VCoRuIr [Pmmm] by r2SCAN meta-GGA -> avg. Bader vol. (V) 8.7 Å3, avg. Bader vol. (Co) 10.6 Å3, avg. Bader vol. (Ru) 14.7 Å3, avg. Bader vol. (Ir) 17.1 Å3
Y2Cu5Ga5 [Pmmm] by r2SCAN meta-GGA -> NN Cu–Ga separation 2.46 Å, shortest Ga–Ga bond length 2.62 Å, NN Y–Ga separation 2.92 Å